Simulation summary

With HSE06, we obtain for InGaTe2 in Cm a calculated minimum vertical gap between the valence and conduction bands of 1.64 eV and a calculated Eg^SOC of 1.55 eV.
With HSEsol, we obtain for orthorhombic Ca3TeSeS in #44 a calculated minimum vertical gap between the valence and conduction bands of 2.81 eV, a calculated Eg^SOC of 2.20 eV, a D_calc of 3.76 g/cm³ and an energy relative to the most stable decomposition products of 46 meV/atom.
Calculations on hexagonal BaAs in #189 with HSE06 yield a calculated minimum vertical gap between the valence and conduction bands of 1.11 eV and a calculated Eg^SOC of 0.86 eV.
Calculations on tetragonal FrLiAl4Sb2Te4 in #119 with HSE06 yield a calculated minimum vertical gap between the valence and conduction bands of 1.73 eV and a calculated Eg^SOC of 1.53 eV.
With HSE06, we obtain for rhombohedral Sr4NiO6 in #167 a calculated minimum vertical gap between the valence and conduction bands of 2.90 eV.
With HSE06, we obtain for trigonal CsMgSiTe3 in #162 a calculated minimum vertical gap between the valence and conduction bands of 2.56 eV and a calculated Eg^SOC of 2.49 eV.
With HSE06, we obtain for orthorhombic Cu2Si2S5 in #36 a calculated minimum vertical gap between the valence and conduction bands of 3.10 eV.
With HSE06, we obtain for orthorhombic RbKCuP in #62 a calculated minimum vertical gap between the valence and conduction bands of 1.74 eV and a calculated Eg^SOC of 1.74 eV.
Calculations on OsSiS in P21/c with HSE06 yield a calculated minimum vertical gap between the valence and conduction bands of 1.56 eV and a calculated Eg^SOC of 1.19 eV.
Calculations on Al4SnO8 in C2/m with HSE06 yield a calculated minimum vertical gap between the valence and conduction bands of 4.40 eV.
Calculations on GaP4N7 in C2/c with HSE06 yield a calculated minimum vertical gap between the valence and conduction bands of 4.59 eV and a calculated Eg^SOC of 4.26 eV.
With HSE06, we obtain for monoclinic Tl2Ge7S8 in #14 a calculated minimum vertical gap between the valence and conduction bands of 1.16 eV.
With HSE06, we obtain for monoclinic Y4AlO6(AsO4) in #9 a calculated minimum vertical gap between the valence and conduction bands of 5.46 eV and a calculated Eg^SOC of 5.44 eV.
With HSE06+D3, we obtain for hexagonal zirconium(II) fluoride in #194 a calculated minimum vertical gap between the valence and conduction bands of 3.01 eV, a calculated Eg^SOC of 2.41 eV, a D_calc of 5.37 g/cm³ and an energy relative to the most stable decomposition products of 286 meV/atom.
With HSE06, we obtain for GaAs3O6 in P-62c a calculated minimum vertical gap between the valence and conduction bands of 4.63 eV, a D_calc of 3.15 g/cm³ and an energy relative to the most stable decomposition products of 50 meV/atom.
Calculations on triclinic hafnium germanate in #1 with HSE06 yield a calculated minimum vertical gap between the valence and conduction bands of 5.07 eV and a calculated Eg^SOC of 5.06 eV.
Calculations on Han blue (BaCuSi4O10) with r²SCAN+U yield a calculated minimum vertical gap between the valence and conduction bands of 3.56 eV.
Calculations on Mg4UON4 in I4/m with r2SCAN yield a calculated minimum vertical gap between the valence and conduction bands of 1.77 eV.
With HSE06, we obtain for trigonal Tb7As3Se6 in #162 (remark: 4f levels left out) a calculated minimum vertical gap between the valence and conduction bands of 1.83 eV and a calculated Eg^SOC of 0.64 eV.
With HSE06, we obtain for orthorhombic Cs3Pb4CuF12 in #71 a calculated minimum vertical gap between the valence and conduction bands of 3.83 eV, a calculated Eg^SOC of 3.69 eV, a D_calc of 5.99 g/cm³ and an energy relative to the most stable decomposition products of 52 meV/atom.
With HSE06, we obtain for AuP5O13 in P21 a calculated minimum vertical gap between the valence and conduction bands of 3.05 eV and a calculated Eg^SOC of 2.94 eV.
Calculations on monoclinic Na2GeS3 in #14 with HSE06 yield a calculated minimum vertical gap between the valence and conduction bands of 3.68 eV and a calculated Eg^SOC of 3.68 eV.
With HSE06, we obtain for rhombohedral lead nickelate in #148 a calculated minimum vertical gap between the valence and conduction bands of 1.61 eV, a D_calc of 8.78 g/cm³ and an energy relative to the most stable decomposition products of 42 meV/atom.
With HSE06, we obtain for orthorhombic YWSbO6 in #19 a calculated minimum vertical gap between the valence and conduction bands of 3.62 eV, a D_calc of 6.43 g/cm³ and an energy relative to the most stable decomposition products of 59 meV/atom.
With HSE06, we obtain for trigonal LiCuGa2O4 in #164 a calculated minimum vertical gap between the valence and conduction bands of 4.12 eV and a calculated Eg^SOC of 2.96 eV.
Calculations on monoclinic La3CuSnSe3 in #9 with HSE06 yield a calculated minimum vertical gap between the valence and conduction bands of 0.68 eV and a calculated Eg^SOC of 0.61 eV.
With HSE06, we obtain for orthorhombic KInGe4Se6S4 in #20 a calculated minimum vertical gap between the valence and conduction bands of 2.89 eV and a calculated Eg^SOC of 2.81 eV.
With r²SCAN+rVV10, we obtain for Na8Ti8S31 in P1 a calculated minimum vertical gap between the valence and conduction bands of 1.17 eV.
With HSE06, we obtain for NaSrPaZrO6 in P-1 a calculated minimum vertical gap between the valence and conduction bands of 5.45 eV and a calculated Eg^SOC of 5.09 eV.
Calculations on tetragonal CuScTiSe2S2 in #91 with HSE06 yield a calculated minimum vertical gap between the valence and conduction bands of 0.56 eV and a calculated Eg^SOC of 0.48 eV.
Calculations on monoclinic Sr7Mg5Si8O28 in #8 with MS2 yield a calculated minimum vertical gap between the valence and conduction bands of 4.67 eV.
Experimentally, CdAl2S4 (tetragonal, I-4) has a band gap of 4.2 eV (approximate). Calculations on spinel cadmium aluminum sulfide in #227 with HSE06 yield a calculated minimum vertical gap between the valence and conduction bands of 3.54 eV and a calculated Eg^SOC of 3.49 eV.